| formula | system | functional | remark | thermochemical threshold E<sub>th</sub>(0 K) [eV] |
|---|---|---|---|---|
| gas-phase dissociative electron attachment e⁻ + GaH2Ph → GaHPh⁻ + H | - | B2GP-PLYP-D3(BJ)//ωB97X-D3(BJ) | not checked against measurements | 2.11 |
| gas-phase EI fragmentation pathway SnHBr<sub>3</sub> + e⁻ → SnHBr<sub>2</sub> + Br⁺ + 2e⁻ | - | ωB97M-V//ωB97X-D3(BJ) | not checked against measurements | 14.79 |
| dissociative (e,2e) ionization of gas-phase RhBr(CO)<sub>3</sub> to CO⁺ and neutral RhBr(CO)<sub>2</sub> | - | r2SCAN-D4//ωB97X-D3(BJ) | not checked against measurements | 15.31 |
| the gas-phase dissociative ionization e⁻ + Hf(NH2)2 → Hf(NH2) + NH2⁺ + 2 e⁻ | - | r2SCAN-D4//ωB97X-D3(BJ) | not checked against measurements; the spin-orbit correction may lower a closed shell slightly too much | 15.26 |
| the gas-phase ion-pair formation e⁻ + Si(SiH3)Cl3 → SiCl3⁻ + SiH3⁺ + e⁻ | - | B2GP-PLYP-D3(BJ)//ωB97X-D3(BJ) | not checked against measurements | 8.45 |
| DEA reaction of an isolated Cu(N<sub>2</sub>) molecule yielding Cu⁻ and neutral N<sub>2</sub> | - | B2GP-PLYP-D3(BJ)//ωB97X-D3(BJ) | not checked against measurements | -1.05 |
| gas-phase dissociative electron attachment e⁻ + CoCp(PH3) → Co(PH3)⁻ (rearranged) + Cp | - | B2GP-PLYP-D3(BJ)//ωB97X-D3(BJ) | not checked against measurements | 3.38 |
| polar dissociation of an isolated C<sub>2</sub>F<sub>3</sub>Cl molecule to CFClCF⁺ and F⁻ by electron impact | parent molecule: chlorotrifluoroethylene | PBE0-D3(BJ)//ωB97X-D3(BJ) | not checked against measurements; a ground state's spin is unsure | 11.66 |
| gas-phase dissociative ionization e⁻ + TaF5(PMe3) → TaF4(PMe3) + F⁺ + 2 e⁻ | - | ωB97M-V//ωB97X-D3(BJ) | not checked against measurements | 23.63 |
| the gas-phase ion-pair formation e⁻ + ZrOI2 → ZrI2⁺ + O⁻ + e⁻ | - | ωB97M-V//ωB97X-D3(BJ) | not checked against measurements | 13.17 |
| the gas-phase ion-pair formation e⁻ + SnCl4(NH3) → SnCl4⁻ + NH3⁺ + e⁻ | - | B2GP-PLYP-D3(BJ)//ωB97X-D3(BJ) | not checked against measurements | 8.20 |
| the gas-phase dissociative ionization e⁻ + MoO2(NMe2) → MoO2⁺ + NMe2 + 2 e⁻ | - | r2SCAN-D4//ωB97X-D3(BJ) | not checked against measurements | 12.42 |
| gas-phase dissociative ionization e⁻ + AlH3(thf) → AlH2(thf) + H⁺ + 2 e⁻ | thf: tetrahydrofuran | r2SCAN-D4//ωB97X-D3(BJ) | not checked against measurements | 17.12 |
| gas-phase dissociative electron attachment e⁻ + BH2(NEtMe) → BH(NEtMe) + H⁻ | - | ωB97M-V//ωB97X-D3(BJ) | not checked against measurements | 3.81 |
| gas-phase EI fragmentation GeHF + e⁻ → [GeF]⁺ + H + 2e⁻ | - | CCSD(T)//ωB97X-D3(BJ) | not checked against measurements | 10.34 |
| dissociative ionization of gaseous Pd(OH)<sub>2</sub> to Pd(OH)⁺ + OH + 2e⁻ by electron impact | - | ωB97M-V//ωB97X-D3(BJ) | not checked against measurements | 11.28 |
| gas-phase dissociative ionization e⁻ + AlH(nBu) → AlH⁺ + nBu + 2 e⁻ | - | r2SCAN-D4//ωB97X-D3(BJ) | not checked against measurements | 9.92 |
| gas-phase dissociative electron attachment e⁻ + (CH2SiCl2)2 → C2H4Cl3Si2 (SMILES Cl[Si]1C[Si](Cl)(Cl)C1) + Cl⁻ | parent molecule: 1,1,3,3-tetrachloro-1,3-disilacyclobutane | PBE0-D3(BJ)//ωB97X-D3(BJ) | not checked against measurements | 1.14 |
| the gas-phase dissociative ionization e⁻ + GeHFCl → GeHCl⁺ + F + 2 e⁻ | - | PBE0-D3(BJ)//ωB97X-D3(BJ) | not checked against measurements | 13.08 |
| the gas-phase dissociative electron attachment e⁻ + Mo(C6H6)(CO)2 → Mo(CO)2⁻ + C6H6 | - | PBE0-D3(BJ)//ωB97X-D3(BJ) | not checked against measurements | 1.62 |
| polar dissociation of an isolated RhBr(CO) molecule to Rh(CO)⁺ and Br⁻ by electron impact | - | CCSD(T)//ωB97X-D3(BJ) | not checked against measurements | 7.36 |
| gas-phase ion-pair formation e⁻ + Si(OH)(OEt)3 → Si(OH)(OEt)2⁺ + OEt⁻ + e⁻ | - | r2SCAN-D4//ωB97X-D3(BJ) | not checked against measurements | 9.62 |
| the gas-phase dissociative ionization e⁻ + GaMe2(SiCl3) → GaMe(SiCl3)⁺ + CH3 + 2 e⁻ | - | r2SCAN-D4//ωB97X-D3(BJ) | not checked against measurements | 9.45 |
| polar dissociation of an isolated VOCl<sub>2</sub> molecule to VCl<sub>2</sub>⁺ and O⁻ by electron impact | - | r2SCAN-D4//ωB97X-D3(BJ) | not checked against measurements | 13.61 |